GaInAsSb(11-20) (space group R3m), 4.3 Å slab by LDA → CBM depth below vacuum 3.9 eV
Ga3PBi2(100) (space group Imm2), 4.2 Å slab by PBEsol → CBM depth below vacuum 3.7 eV